Computed values

Compound; Case; Theory; Remark; Result
amorphous InGaO_x (In/Ga = 2/1); Ga atom (bonded to 5 O at 1.86 to 2.27 Å), defect-free, quenched sample 2; r2SCAN with semicore states; "such values missed their lab check; a learned potential made the glass"; quadrupole coupling C_Q of ⁷¹Ga -17.2 MHz
amorphous In-Ga oxide (In:Ga = 1:5); Ga atom (bonded to 6 O at 1.92 to 2.06 Å), defect-free, quenched sample 2; r2SCAN meta-GGA; "such values missed their lab check; a learned potential made the glass"; "quadrupole coupling C_Q of ⁷¹Ga 10.3 MHz; field-gradient asymmetry η 0.78"
amorphous-phase InGaZnO4; Ga atom (bonded to 6 O at 1.92 to 2.22 Å), defect-free, quenched sample 6; r2SCAN with semicore states; "such values missed their lab check; a learned potential made the glass"; quadrupole coupling C_Q of ⁷¹Ga 13.0 MHz
amorphous In-Ga-Zn oxide (In:Ga:Zn = 1:1:2); "Ga atom (bonded to 4 O; 3.56 Å from the defect) at an O vacancy holding two H (charge +2; as one H on metal and a hydroxyl; the missing O was bonded to 1 In, 1 Ga and 2 Zn; nearest metals In at 2.0 Å, Zn at 2.2 Å, Zn at 2.4 Å, Ga at 2.6 Å and Zn at 3.5 Å)"; r2SCAN meta-GGA; "such values missed their lab check; a learned potential made the glass; includes a lasting rearrangement of the glass"; "quadrupole coupling C_Q of ⁷¹Ga 25.9 MHz; field-gradient asymmetry η 0.32"
non-crystalline In–Ga–Zn oxide with [In]:[Ga]:[Zn] = 2:1:1; Ga atom (bonded to 4 O at 1.80 to 1.93 Å) (the lower in coupling of 2 such), defect-free, quenched sample 6; r2SCAN meta-GGA; "such values missed their lab check; a learned potential made the glass"; "quadrupole coupling C_Q of ⁷¹Ga 24.3 MHz; field-gradient asymmetry η 0.75"
amorphous-phase Ga2O3; "Ga atom (with a share of the trapped electrons; neighbours O at 1.88, 1.91 and 1.95 Å; nearest metal Ga at 2.51 Å; 3.58 Å from the defect) at interstitial H (charge -1; as a hydroxyl; nearest metals Ga at 2.4 Å, Ga at 2.6 Å, Ga at 2.7 Å, Ga at 2.8 Å and Ga at 2.9 Å)"; r2SCAN meta-GGA; "such values missed their lab check; a learned potential made the glass; metals trap two of the electrons, and in HSE06 such forms are almost never as stable as charge +1; includes a lasting rearrangement of the glass; the sign means little, as η is near 1"; "quadrupole coupling C_Q of ⁷¹Ga 25.2 MHz; field-gradient asymmetry η 0.96"
amorphous In-Ga-Zn oxide (In:Ga:Zn = 2:3:1); "Ga atom (bonded to 5 O; 2.99 Å from the defect) at interstitial H (charge -1; as H on metal; nearest metals Ga at 1.6 Å, Zn at 1.7 Å, Ga at 2.5 Å, Ga at 3.0 Å and In at 3.0 Å)"; r2SCAN meta-GGA; "such values missed their lab check; a learned potential made the glass; usually not the lowest form at this charge; includes a lasting rearrangement of the glass"; "quadrupole coupling C_Q of ⁷¹Ga -8.8 MHz; field-gradient asymmetry η 0.59"
non-crystalline In–Ga–Zn oxide with [In]:[Ga]:[Zn] = 1:4:1; "Ga atom (bonded to 5 O; to 4 O without the defect; 3.91 Å from the defect) at an O vacancy (charge 0; the missing O was bonded to 3 Ga; nearest metals Ga at 1.4 Å, Ga at 1.6 Å, Ga at 2.1 Å, Ga at 2.8 Å and Ga at 3.4 Å)"; LAK on r2SCAN geometries; "such values missed their lab check; a learned potential made the glass"; quadrupole coupling C_Q of ⁷¹Ga 16.9 MHz
non-crystalline In–Ga–Zn oxide with [In]:[Ga]:[Zn] = 3:1:2; "Ga atom (bonded to 4 O; 3.77 Å from the defect) at an O vacancy holding one H (charge +1; as H on metal; the missing O was bonded to 3 In; nearest metals In at 2.1 Å, In at 2.2 Å, In at 2.6 Å, Zn at 3.3 Å and Zn at 3.5 Å)"; LAK on r2SCAN geometries; "such values missed their lab check; a learned potential made the glass"; quadrupole coupling C_Q of ⁷¹Ga 24.4 MHz
amorphous InGaO_x (In/Ga = 1/2); "Ga atom (bonded to 4 O; 3.66 Å from the defect) at an O vacancy (charge 0; the missing O was bonded to 4 In; nearest metals In at 1.9 Å, In at 2.1 Å, In at 2.2 Å, Ga at 3.3 Å and In at 3.6 Å)"; r2SCAN meta-GGA; "such values missed their lab check; a learned potential made the glass"; "quadrupole coupling C_Q of ⁷¹Ga 19.7 MHz; field-gradient asymmetry η 0.43"
amorphous In-Ga-Zn oxide (In:Ga:Zn = 2:2:1); "Ga atom (bonded to 4 O; 3.73 Å from the defect) at interstitial H (charge -1; as H on metal; nearest metals In at 1.8 Å, Ga at 2.7 Å, In at 2.9 Å, Ga at 3.3 Å and Ga at 3.7 Å)"; HSE06 on r2SCAN geometries; "such values missed their lab check; a learned potential made the glass; usually not the lowest form at this charge; includes a lasting rearrangement of the glass"; quadrupole coupling C_Q of ⁷¹Ga 9.3 MHz
amorphous GaZnO_x (Ga/Zn = 2/1); "Ga atom (bonded to 4 O; 3.52 Å from the defect) at an O vacancy holding one H (charge +1; as H on metal; the missing O was bonded to 2 Ga and 1 Zn; nearest metals Ga at 1.8 Å, Zn at 2.0 Å, Ga at 2.5 Å, Zn at 3.1 Å and Ga at 3.3 Å)"; r2SCAN meta-GGA; "such values missed their lab check; a learned potential made the glass"; "quadrupole coupling C_Q of ⁷¹Ga 18.5 MHz; field-gradient asymmetry η 0.68"
amorphous In-Ga-Zn oxide (In:Ga:Zn = 2:1:3); Ga atom (bonded to 4 O at 1.83 to 1.87 Å), defect-free, quenched sample 2; HSE06 on r2SCAN geometries; "such values missed their lab check; a learned potential made the glass"; quadrupole coupling C_Q of ⁷¹Ga -8.8 MHz
non-crystalline In–Ga–Zn oxide with [In]:[Ga]:[Zn] = 1:3:6; Ga atom (bonded to 5 O at 1.83 to 2.08 Å), defect-free, quenched sample 4; r2SCAN meta-GGA; "such values missed their lab check; a learned potential made the glass"; "quadrupole coupling C_Q of ⁷¹Ga -9.5 MHz; field-gradient asymmetry η 0.54"
amorphous In-Ga oxide (In:Ga = 1:1); "Ga atom (bonded to 4 O; 3.66 Å from the defect) at an O vacancy holding two H (charge 0; as two H on metals; the missing O was bonded to 1 In and 2 Ga; nearest metals Ga at 1.9 Å, Ga at 2.0 Å, In at 2.2 Å, In at 3.2 Å and Ga at 3.2 Å)"; LAK on r2SCAN geometries; "such values missed their lab check; a learned potential made the glass"; quadrupole coupling C_Q of ⁷¹Ga -9.0 MHz
non-crystalline In–Ga–Zn oxide with [In]:[Ga]:[Zn] = 4:2:3; "Ga atom (bonded to 5 O; 3.75 Å from the defect) at an O vacancy (charge +2; the missing O was bonded to 1 In, 1 Ga and 1 Zn; nearest metals Zn at 2.0 Å, Ga at 2.5 Å, In at 2.5 Å, Zn at 3.2 Å and Ga at 3.6 Å)"; LAK on r2SCAN geometries; "such values missed their lab check; a learned potential made the glass"; quadrupole coupling C_Q of ⁷¹Ga -17.3 MHz
amorphous GaZnO_x (Ga/Zn = 1/2); "Ga atom (bonded to 4 O; 3.61 Å from the defect) at an O vacancy holding one H (charge +1; as H on metal; the missing O was bonded to 2 Ga and 2 Zn; nearest metals Ga at 1.7 Å, Zn at 2.5 Å, Zn at 2.7 Å, Zn at 3.4 Å and Ga at 3.6 Å)"; LAK on r2SCAN geometries; "such values missed their lab check; a learned potential made the glass; includes a lasting rearrangement of the glass; the sign means little, as η is near 1"; quadrupole coupling C_Q of ⁷¹Ga 7.1 MHz
amorphous GaZnO_x (Ga/Zn = 5/1); "Ga atom (bonded to 4 O and 1 H; to 5 O without the defect; 1.94 Å from the defect) at an O vacancy holding one H (charge +1; as H on metal; the missing O was bonded to 2 Ga and 1 Zn; nearest metals Ga at 1.9 Å, Ga at 2.0 Å, Ga at 3.2 Å, Ga at 3.3 Å and Zn at 3.5 Å)"; LAK on r2SCAN geometries; "such values missed their lab check; a learned potential made the glass"; quadrupole coupling C_Q of ⁷¹Ga -22.7 MHz
non-crystalline In–Ga–Zn oxide with [In]:[Ga]:[Zn] = 1:3:2; "Ga atom (bonded to 4 O; 3.05 Å from the defect) at an O vacancy (charge 0; the missing O was bonded to 1 Ga and 3 Zn; nearest metals Zn at 1.4 Å, Ga at 1.6 Å, Zn at 2.0 Å, Zn at 2.0 Å and Ga at 3.1 Å)"; LAK on r2SCAN geometries; "such values missed their lab check; a learned potential made the glass"; quadrupole coupling C_Q of ⁷¹Ga 14.3 MHz
amorphous In-Ga-Zn oxide (In:Ga:Zn = 4:1:1); "Ga atom (bonded to 4 O; 2.46 Å from the defect) at interstitial H (charge +1; as a hydroxyl; nearest metals Ga at 2.5 Å, In at 2.5 Å, In at 2.5 Å, Zn at 2.7 Å and In at 3.3 Å)"; HSE06 on r2SCAN geometries; "such values missed their lab check; a learned potential made the glass"; quadrupole coupling C_Q of ⁷¹Ga 9.7 MHz
non-crystalline In–Ga–Zn oxide with [In]:[Ga]:[Zn] = 3:1:1; Ga atom (bonded to 4 O at 1.84 to 2.00 Å), defect-free, quenched sample 4; r2SCAN with semicore states; "such values missed their lab check; a learned potential made the glass"; quadrupole coupling C_Q of ⁷¹Ga 26.6 MHz